With r2SCAN on r2SCAN+rVV10 geometries, we obtain for a free-standing (001) film of 10 cation layers cut from rutile (P42/mnm) TiO2 (2×2 cell, with 2 × (O replaced by 2 Cl) on each face per 84 Å² cell) (remark: not checked against measurements; these methods wrongly put other TiO2 phases below rutile) an energy relative to bulk rutile (P42/mnm) and free HCl and H2O at 0 K of 213.0 meV per cation.